{"compound": "Ga4 V5", "space_group": "P6_3/mcm", "method": "DFT-r2SCAN", "second-order elastic constant C11 [GPa]": 247, "second-order elastic constant C12 [GPa]": 66.2, "second-order elastic constant C13 [GPa]": 18.9, "second-order elastic constant C33 [GPa]": 236, "second-order elastic constant C44 [GPa]": 76.8}
{"compound": "Bi1 Cd1 I1", "space_group": "P2_1/m", "method": "r²SCAN+rVV10", "Vzz at the Bi nucleus [×10²¹ V/m²]": -19.1, "EFG asymmetry parameter η at the Bi site": 0.88, "abs(CQ) for Bi [MHz]": 195, "highest ν_NQR(Bi) [MHz]": 30.3, "Vzz at the Cd nucleus [×10²¹ V/m²]": -13.2, "EFG asymmetry parameter η at the Cd site": 0.05}
{"compound": "BaPdGeSi2", "space_group": "I4mm", "method": "DFT-r2SCAN", "minimum Pd–Si interatomic distance [Å]": 2.46, "minimum Ge–Si interatomic distance [Å]": 2.64, "minimum Ba–Ge interatomic distance [Å]": 3.35}
{"compound": "ordered Rb0.25K0.75H", "space_group": "I4/mmm", "method": "r²SCAN + SOC", "spin splitting of the valence band [meV]": 0.00, "α (VB spin splitting) [eV Å]": 0.00, "spin splitting of the conduction band [meV]": 0.00, "spin-splitting parameter α of the conduction band [eV Å]": 0.00}
{"compound": "Al1 Cu1 Pd4", "space_group": "Cmmm", "method": "DFT-r2SCAN", "Vzz at the Cu nucleus [×10²¹ V/m²]": -1.69, "EFG asymmetry parameter η at the Cu site": 0.21, "abs(CQ) for Cu [MHz]": 8.98, "highest ν_NQR(Cu) [MHz]": 4.52, "Vzz at the Al nucleus [×10²¹ V/m²]": -0.44, "EFG asymmetry parameter η at the Al site": 0.04}
{"compound": "Ga1 Ge5 Mg1 Mn6", "space_group": "Cm", "method": "DFT-r2SCAN", "mean atoms-in-molecules (AIM) basin volume for Mg [Å3]": 6.3, "mean atoms-in-molecules (AIM) basin volume for Mn [Å3]": 12.4, "mean atoms-in-molecules (AIM) basin volume for Ga [Å3]": 18.0, "mean atoms-in-molecules (AIM) basin volume for Ge [Å3]": 19.5}
{"compound": "Ga5 Mg1 Ru6", "space_group": "Immm", "method": "DFT-r2SCAN", "volume [Å³/atom]": 13.7}
{"compound": "CsCl-type HfRh", "method": "DFT-r2SCAN", "CIE 1976 lightness": 65, "colour parameter a*": 24, "CIELAB b*": 7, "C* (CIELAB color)": 25}